Ta<sub>5</sub>Ru (space group Cmmm, no. 65) was studied in DFT (r2SCAN), where its calculated energy band gap equals 0.00 eV.
Within DFT (r2SCAN), a (100) film of Zr<sub>2</sub>AlSi<sub>2</sub> (thickness t ≈ 8 Å (ordered-cell indices), Ga substitution at the outermost Al sites) is found to have a density of electronic states g(E) within roughly 0.2 eV on either side of the Fermi level of 0.487 states/eV per atom.